Crystal  Symmetry  System  Functional  Remark  Electron effective mass m* [m_0]  experiment
monoclinic ordered Sn0.5Si0.5O2  P2  -  PBEsol  -  0.46  -
orthorhombic PbTlCl2Br  Pmma  -  PBEsol  -  0.45  -
orthorhombic tridymite (SiO2)  C2221  -1% uniaxial strain along [010]  PBE+D3  -  0.56  SiO2 (amorphous): electron mass 0.5 m_e (film, tunnelling effective mass, thermally grown thin oxide, Fowler-Nordheim tunnelling)
NaInW2O8  P2  on the lattice of CuInW2O8  PBEsol  -  2.16  -
orthorhombic Zr2PbBaO6  Pmm2  under uniaxial strain of +3% in the [001] direction, other dimensions fixed  LDA  -  0.66  -
monoclinic VTaO5  P21/m  -2% [100] uniaxial strain  PBEsol  doubtful  4.06  -
ScAlO3  R3c  -  r2SCAN  doubtful  2.69  -
monoclinic ordered In0.5Ga1.5O3  Cm  -  PBE  -  0.20  -
orthorhombic Ti2LuNaO6  Amm2  -  PBEsol  doubtful  1.93  -
cubic rubidium triiodoplumbate  Pm-3m  fixed CsPbI3 cell  WC  -  0.16  -
CdMg3F8  C2/m  -  PBEsol  -  0.56  -
ordered Sn0.5Ge0.5Bi2Te4  -  2D slab  r2SCAN  -  0.11  -
Pb2HfTiS6  Pmm2  at 4 GPa  PBEsol  doubtful  0.39  -
monoclinic GaInO3  -  -  PBE  -  0.20  -
tetragonal Ge3HfTi2O9  P4mm  -  rVV10  -  0.43  -
monoclinic thorium titanate  C2/c  +1% [010] uniaxial strain  r2SCAN+rVV10  -  3.11  -
tetragonal ordered Ba0.5Sr0.5F2  P4/mmm  -  PBE  -  0.54  -
rhombohedral AlY3O6  R3  -  r2SCAN  -  0.62  -
monoclinic Cd2MgSe3  P21  -  mBJ  -  0.22  -
PbSc2ZrO6  R32  at 4 GPa  PBEsol  -  0.72  -
tetragonal lead(II) titanate  -  -0.8% [110] uniaxial strain  PBEsol  doubtful  0.84  -
orthorhombic Cd3SeTe2  Imm2  +1.5% biaxial strain in (010), no Poisson relaxation  PBEsol  -  0.05  -
rhombohedral TiMg2GeO6  R3  at 15 gigapascals  r2SCAN  -  1.78  -
cubic lithium cesium chromate  F-43m  biaxially strained by +1.5% in the (111) plane  PBE  -  3.56  -